Calculated properties

Formula  Theory  ΔE vs. initial structure [eV]
Si: the Si(001) surface with 1 As, 2 B and 2 H added, structure c546dc  Ours   (PBEsol)  0.26
HfO2: polar orthorhombic HfO2 with 1 N, 1 Zr and 1 H added, and 1 Hf and 1 O removed, structure 33f8da  Ours   (PBEsol)  0.35
GaSb: GaSb with 2 Si added, and 1 Ga and 2 Sb removed, in charge state −2, structure 3c06ac  DFT (r2SCAN)  -0.40
GaN: GaN with 2 N added, in charge state +1, structure 9b385c  Ours   (PBEsol)  -0.31
TiN: the TiN(001) surface with 1 C, 1 O and 2 H added, and 1 Ti removed, structure 82377a  Ours   (PBEsol)  0.27
InP: InP with 1 Mg, 1 P and 1 Zn added, and 2 In removed, in charge state −1, structure f054fe  Ours   (PBEsol)  -1.66
SiC: 4H-SiC with 2 C, 1 F and 1 N added, in charge state +1, structure f2a7f3  Ours   (PBEsol)  -1.80
SiO2: α-quartz with 1 Ge and 3 O added, and 1 Si removed, structure 1e424e  Ours   (PBEsol)  -1.99
BN: monolayer hexagonal BN with 2 O added, and 1 B and 2 N removed, structure 708622  Ours   (PBEsol)  -2.78
InAs: the InAs(110) surface with 1 O and 2 S added, structure cac899  Ours   (PBEsol)  -0.10
Al2O3: the α-Al2O3(0001) surface with 1 C, 1 F, 1 O and 1 H added, structure 78d7e7  Ours   (PBEsol)  -7.88
Cu: the Cu(111) surface with 2 C and 2 O added, and 1 Cu removed, structure 8c2114  Ours   (PBEsol)  -2.10